According to TASK, interstitial hydrogen near the GeO2/Ge(001) heterointerface (d = 0.3 Å from interface 2 into a-GeO2, bonding: 1 O (q = +1), 1 Ge (q = -1)) (remark: one site in one model; shallow levels aren't counted) has a Fermi-level-independent charge state within the band gap of Ge of 1 e.